Simulation summary

Calculations on lithium in an interstitial position in Ti0.3333O0.6667 glass (mean over sites) with DFT-HSE06 (remark: this method failed its lab check; a learned potential made the glass; the carrier often lies away from the defect) yield a donor level (+/0) above Ev of 3.55 eV and a donor level (+/0) below Ec of 0.70 eV. Calculations on Si0.85Ba0.15OxNy glass (N/(N+O) = 0.52) with r2SCAN+rVV10 (remark: a learned potential made the glass) yield a high-frequency relative permittivity (ε∞) of 3.09 and a zero-frequency dielectric constant of 8.08. With r2SCAN with HSE06's shift, we obtain for Si0.49H0.29N0.22 glass (ρ = 2.211 g/cm³) (remark: a learned potential made the glass; this method failed a lab check: refractive index) a refractive index at 633 nm of 2.784. Calculations on amorphous Fe67B28Hf5 with DFT-r2SCAN (remark: a learned potential made the glass) yield a mass density of 7.91 g/cm³.